DFT results

Hf2ZrS6 [C2/m, No. 12] by PBE+D3(BJ) → mean interlayer distance 5.752 Å
BiInTe3 [C2/m, No. 12] by PBE+D3(BJ) → mean interlayer distance 9.889 Å
SnSTe [Pm] by PBE+D3(BJ) → mean interlayer distance 12.20 Å
TiSnSe4 [P2/m, No. 10] by PBE+D3(BJ) → mean interlayer distance 5.823 Å
PdTiMoSe6 [Cm] by PBE+D3(BJ) → mean interlayer distance 5.946 Å
HfSn2S5Se [Cm, No. 8] by PBE+D3(BJ) → mean interlayer distance 5.907 Å
TaHfSe4 [P2/m] by PBE+D3(BJ) → mean interlayer distance 6.088 Å
ordered GeS0.5Se0.5 [P21/m, No. 11] by rev-vdW-DF2 → mean interlayer distance 5.375 Å
In2GaSe3 [Cm, No. 8] by PBE+D3(BJ) → mean interlayer distance 8.194 Å
ordered Sb2S0.5Se0.5Te2 [Pm, No. 6] by PBE+D3(BJ) → mean interlayer distance 9.684 Å
HfZrNbS6 [Cm, No. 8] by PBE+D3(BJ) → mean interlayer distance 5.715 Å
GeBiSbTe4 [Pm, No. 6] by rev-vdW-DF2 → mean interlayer distance 13.82 Å
AuBr (gold(I) bromide) [P42/ncm, No. 138], 2D sheet, 2 layers by r2SCAN+D3(BJ) → mean interlayer distance 6.314 Å
ordered WS0.5Se1.5 [C2/m, No. 12] by r2SCAN+D3(BJ) → mean interlayer distance 6.467 Å
Zr2TiSSe5 [Cm, No. 8] by PBE+D3(BJ) → mean interlayer distance 5.936 Å
InSbTe3 [C2/m, No. 12] by PBE+D3(BJ) → mean interlayer distance 9.824 Å
CuBr2 (copper(II) bromide) [C2/m, No. 12] by PBE+D3(BJ) → mean interlayer distance 5.899 Å
ordered MoSe0.5S1.5 [Cm, No. 8] by PBE+D3(BJ) → mean interlayer distance 6.134 Å
BiSbSeTe2 [C2/m, No. 12] by r2SCAN+D3(BJ) → mean interlayer distance 10.20 Å
MoReS4 [Pm, No. 6] by PBE+D3(BJ) → mean interlayer distance 6.005 Å
SbGaSe2Te [C2/m, No. 12] by PBE+D3(BJ) → mean interlayer distance 9.378 Å
ordered MoS0.5SeTe0.5 [P21/m, No. 11] by r2SCAN+D3(BJ) → mean interlayer distance 6.766 Å
Zr2WTiSe8 [C2/m, No. 12] by rev-vdW-DF2 → mean interlayer distance 6.141 Å
ordered ScSbS1.5Te1.5 [Cm, No. 8] by PBE+D3(BJ) → mean interlayer distance 9.561 Å